When Mg2Cu3S4Te (R3m) (+3% uniaxial strain along [0001]) is calculated with r2SCAN-L, the calculated energy gap is 0.00 eV.
When Ag$_4$Al$_3$ (Immm, no. 71) (+1% equibiaxial strain in (001)) is calculated with HISS, the calculated energy gap is 0.00 eV.
When Ba3HfTiSnO9 (P3m1) is calculated with PBE0+SOC, the calculated energy gap is 5.33 eV.
When TiZn$_2$Ge (C2/m, no. 12) is calculated with hybrid DFT (HSE06), the calculated energy gap is 0.00 eV.
When Cd$_2$Be$_2$S$_3$Se (Amm2, no. 38) (pressurized to 10 GPa) is calculated with CAM-B3LYP, the calculated energy gap is 5.59 eV.
When Hf$_2$TaN$_3$ (Immm, no. 71) is calculated with DFT (r2SCAN), the calculated energy gap is 0.00 eV.
When SrIn$_2$P$_2$ (R$\bar{3}$m, no. 166) (using the CaIn$_2$P$_2$ cell parameters) is calculated with r2SCAN+rVV10, the calculated energy gap is 0.89 eV.
We ran vdW-DF-C09 on Sc2InGaN4 (P3m1) (+1.6% uniaxial strain along [0001], other dimensions held) and found that its calculated energy gap is 1.35 eV.
When CdZn$_2$Te$_3$ (P31m, no. 157) is calculated with DFT (LDA), the calculated energy gap is 0.68 eV.
We ran DFT (r2SCAN) on AgAuZnSiTe$_4$ (I$\bar{4}$, no. 82) and found that its calculated energy gap is 0.16 eV.
We ran HSE03 on hafnium tin carbide (R3m, no. 160) and found that its calculated energy gap is 0.00 eV.
When ScInN2 (R3m) is calculated with PBEsol0, the calculated energy gap is 2.53 eV.
When Sc$_3$As$_2$S (P$\bar{3}$m1, no. 164) (+2.4% equibiaxial strain in (0001)) is calculated with hybrid DFT (HSE06), the calculated energy gap is 0.00 eV.
We ran HSEsol on Na$_2$TaBiO$_6$ (R3, no. 146) (pressurized to 2 GPa) and found that its calculated energy gap is 2.83 eV.
When NbAuLi (Cmme, no. 67) is calculated with r2SCAN+rVV10+SOC, the calculated energy gap is 0.00 eV.
When Cu5Ag (P-6m2) is calculated with DFT (PBEsol), the calculated energy gap is 0.00 eV.
When face-centered cubic platinum is calculated with SOGGA, the calculated energy gap is 0.00 eV. Experimentally, Pt (Fm-3m) has a band gap of 0 eV (a metal, no gap).
When HfVGe$_4$ (C2/m, no. 12) is calculated with r2SCAN+SOC, the calculated energy gap is 0.00 eV.
We ran DFT (PBEsol) on Na3Sr3AsSb2 (P-62m) and found that its calculated energy gap is 0.99 eV.
We ran DFT (PBEsol) on manganese copper nitride (P$\bar{4}$m2, no. 115) (using the Mn$_3$GaN cell parameters) and found that its calculated energy gap is 0.00 eV.
When CsK$_2$ScP$_2$O$_8$ (P$\bar{3}$m1, no. 164) is calculated with DFT (r2SCAN), the calculated energy gap is 4.76 eV.
When CaSbN (P2$_1$/m, no. 11) is calculated with hybrid DFT (HSE06), the calculated energy gap is 0.00 eV.
We ran DFT (PBEsol) on MgZn2S2Se (P3m1) (-0.5% biaxial strain in the (0001) plane) and found that its calculated energy gap is 1.73 eV.
We ran hybrid DFT (HSE06) on LiZn$_2$GaS$_4$ (I$\bar{4}$2m, no. 121) and found that its calculated energy gap is 3.68 eV.
When Ti2RuZn (P4/mmm) (-1% uniaxial strain along [001]) is calculated with DFT (PBEsol), the calculated energy gap is 0.00 eV.
We ran revPBE0 on AgBiO2 (C2/m) and found that its calculated energy gap is 3.47 eV.
When ScInS$_2$ (R3m, no. 160) is calculated with LDA (VWN), the calculated energy gap is 0.17 eV.
We ran hybrid DFT (HSE06) on RhAuCu$_4$ (F$\bar{4}$3m, no. 216) and found that its calculated energy gap is 0.00 eV.
When Ag$_2$Cu$_2$TiS$_4$ (I$\bar{4}$2m, no. 121) is calculated with GW (G0W0@r2SCAN), the calculated energy gap is 2.08 eV.
We ran r2SCAN+D4 on In$_6$As$_5$N (P31m, no. 157) (+1% equibiaxial strain in (10$\bar{1}$0)) and found that its calculated energy gap is 0.00 eV.
We ran hybrid DFT (HSE06) on Ge2PtS2Te (P3m1) and found that its calculated energy gap is 0.00 eV.
When HgZn$_3$S$_2$Se$_2$ (Pm, no. 6) is calculated with SOGGA, the calculated energy gap is 0.81 eV.